{"formula": "Y2LuScO6", "sg": "P-6m2", "case": "neutral Y vacancy, 30-atom cell", "xc": "HSE", "theoretical largest spacing between adjacent energy levels near the Fermi level [eV]": 3.385, "theoretical E_LUMO − E_HOMO [eV]": 0.000, "total spin moment ms of the cell [Bohr magnetons]": 3, "maximum atom-resolved spin moment [Bohr magnetons]": 0.654}
{"formula": "CaHBr2", "sg": "P-1", "xc": "HSE", "remark": "doubtful: the cell may not be fully relaxed", "c-axis length [Å]": 10.06}
{"formula": "indium vanadate-I", "case": "point defect Au_In (site 1 of 2), 1 of 4 replaced", "xc": "r²SCAN", "total spin moment ms of the cell [Bohr magnetons]": 2, "maximum atom-resolved spin moment [Bohr magnetons]": 0.908}
{"formula": "rhombohedral ordered Sn0.125Ge0.875", "sg": "R3", "case": "point defect In_Ge (site 1 of 3), 1 of 28 replaced", "xc": "GGA-PBEsol", "D(E) averaged from about 0.4 eV below to about 0.4 eV above EF [states/eV per atom]": 0.261}
{"formula": "Li2SrSe2", "sg": "P-3m1", "case": "(11-20) surface, 10.7 Å film", "xc": "TPSS", "remark": "doubtful: it includes the strain energy of another functional's geometry", "E_surf [J m-2]": 0.54}
{"formula": "triclinic Br13Cs6Li9S2", "sg": "P1", "case": "pair arrangement: intermediate", "xc": "SevenNet-l3i5 (machine-learned potential)", "pair interaction energy (negative = attractive) [eV]": -1.010}
{"formula": "tetragonal ordered Ta0.5Nb0.5O2", "sg": "I41", "case": "point defect V_O^{×} (site 4 of 4), 24-atom host supercell", "xc": "HSE", "average nearest-neighbor outward relaxation at the defect site [Å]": -0.112, "largest displacement of a host atom [Å]": 0.334}
{"formula": "tetragonal Ni3Si3Y", "sg": "I4/mmm", "case": "point defect V_Si^{×} (4-fold site), 28-atom host supercell", "xc": "GGA-PBEsol", "D(E) averaged from about 0.4 eV below to about 0.4 eV above EF [states/eV per atom]": 0.474}
{"formula": "trigonal Nb10Si7", "sg": "P-31m", "case": "point defect Ga_Si (6-fold site), 1 of 14 replaced", "xc": "HISS", "D(E) averaged from about 0.4 eV below to about 0.4 eV above EF [states/eV per atom]": 0.364}
{"formula": "CoGePt", "case": "film, in (010) orientation,, ca. 9 Å thick, in the ordered crystal's own setting", "xc": "GGA-PBEsol", "D(E) averaged from about 0.2 eV below to about 0.2 eV above EF [states/eV per atom]": 0.951}
{"formula": "(010) monoclinic Al2Mg2Zn3 surface", "sg": "C2/m", "case": "10.2 Å thick", "xc": "HSE", "remark": "doubtful: it includes the strain energy of another functional's geometry", "E_surf [J m-2]": 0.93}
{"formula": "monoclinic AlAs5BGa3", "sg": "Cm", "case": "point defect Sn_Ga (site 2 of 3), 1 of 15 replaced", "xc": "GGA-PBEsol", "ΔE_sub [eV]": 1.33}